First-principles data

Al substituting for Si in Ag2ZnSiTe4 (I-42m) (1 in 5) was studied in PBEsol (remark: doubtful), where its substitution energy equals -1.01 eV.
Within PBEsol+DMFT, the (110) facet of ScNiCu intermetallic (I4mm) (4.5 Å slab) is found to have a largest lasting moment of a d shell in the paramagnet of 0.033 μB, a largest instantaneous moment of a d shell of 0.978 μB and a mass enhancement of the quasiparticles of 1.124.
Within r2SCAN-L, NbV2C (Cmcm) is found to have a density of states within about 0.4 eV of the Fermi level of 0.520 states/eV per atom.
MgCd2Sn2Se5 (R3m) was studied in PBEsol, where its lattice constant a equals 4.050 Å, its lattice constant c equals 49.70 Å, its density equals 6.218 g/cm³, its mean distance to the nearest neighbour equals 2.843 Å and its shortest distance between two atoms equals 2.772 Å.
The (100) surface of BaMgCuAs2 (I-4m2) (8.4 Å film) was studied in HSE06, where its computed band gap equals 0.00 eV.
Within r2SCAN, Sr<sub>2</sub>Zn<sub>5</sub>Sn<sub>3</sub> intermetallic (P4mm) is found to have a density of states within about 0.4 eV of the Fermi level of 0.256 states/eV per atom.
The (110) surface of Pb4SnS5 (I4/m) (6.6 Å film) was studied in WC, where its ionization potential equals 4.12 eV.
A neutral hafnium-site vacancy (site 1 of 3) in hafnium gallium nitride (Hf<sub>5</sub>Ga<sub>2</sub>N<sub>3</sub>) (R-3m) (relative to the pure elements, supercell of 40 atoms) was studied in r2SCAN, where its formation energy equals 2.58 eV.